Computed values

CsCdTiCl6 in C2
functional: r2SCAN+U+rVV10
field gradient Vzz (Ti): 9.02 ×10²¹ V/m²
field gradient's asymmetry (Ti): 0.26
quadrupole coupling size (Ti): 53.9 MHz
highest NQR line (Ti): 11.5 MHz

Sc3Co8Zn in R3m
functional: r²SCAN
field gradient Vzz (Zn): -0.15 ×10²¹ V/m²
field gradient's asymmetry (Zn): 0.00
quadrupole coupling size (Zn): 0.433 MHz
highest NQR line (Zn): 0.130 MHz

Fe₂Se in Cmcm
functional: r2SCAN+rVV10
field gradient Vzz (Se): 11.7 ×10²¹ V/m²
field gradient's asymmetry (Se): 0.95

AgCr₅S₈ in P2₁/m
functional: r²SCAN
field gradient Vzz (Ag): -10.1 ×10²¹ V/m²
field gradient's asymmetry (Ag): 0.20

CsNiFe₂Cl₈ in C2/m
functional: r2SCAN+U+rVV10
field gradient Vzz (Cs): -7.06 ×10²¹ V/m²
field gradient's asymmetry (Cs): 0.77
quadrupole coupling size (Cs): 0.586 MHz
highest NQR line (Cs): 0.117 MHz
field gradient Vzz (Ni): -1.58 ×10²¹ V/m²
field gradient's asymmetry (Ni): 0.21

La₃NpO₈ in Cmcm
functional: r²SCAN
field gradient Vzz (Np): -10.5 ×10²¹ V/m²
field gradient's asymmetry (Np): 0.30

Ba₃CdIrO₆ in R3̄c
functional: r²SCAN
field gradient Vzz (O): 7.50 ×10²¹ V/m²
field gradient's asymmetry (O): 0.80
quadrupole coupling size (O): 4.64 MHz
highest NQR line (O): 1.27 MHz

YAgSi in P6̄2m
functional: r²SCAN
field gradient Vzz (Y): 3.49 ×10²¹ V/m²
field gradient's asymmetry (Y): 0.52
field gradient Vzz (Ag): -1.53 ×10²¹ V/m²
field gradient's asymmetry (Ag): 0.02

KNa₂Tl₃Br₆ in C2/m
functional: r2SCAN+rVV10
field gradient Vzz (K): 0.95 ×10²¹ V/m²
field gradient's asymmetry (K): 0.60
quadrupole coupling size (K): 1.38 MHz
highest NQR line (K): 0.732 MHz
field gradient Vzz (Na): -0.27 ×10²¹ V/m²
field gradient's asymmetry (Na): 0.56

CaVO₂(PO₄) in P2₁/c
functional: r²SCAN
field gradient Vzz (Ca): 2.23 ×10²¹ V/m²
field gradient's asymmetry (Ca): 0.82
quadrupole coupling size (Ca): 2.20 MHz
highest NQR line (Ca): 0.438 MHz
field gradient Vzz (V): -7.08 ×10²¹ V/m²
field gradient's asymmetry (V): 0.62

Ca₂ZrWO₆ in P2₁/c
functional: r2SCAN+U
field gradient Vzz (Ca): -2.23 ×10²¹ V/m²
field gradient's asymmetry (Ca): 0.31
quadrupole coupling size (Ca): 2.20 MHz
highest NQR line (Ca): 0.467 MHz
field gradient Vzz (Zr): -5.73 ×10²¹ V/m²
field gradient's asymmetry (Zr): 0.56

Ti₃MnAl₂ in Cmmm
functional: r²SCAN
field gradient Vzz (Mn): -0.44 ×10²¹ V/m²
field gradient's asymmetry (Mn): 0.99
quadrupole coupling size (Mn): 3.53 MHz
highest NQR line (Mn): 0.935 MHz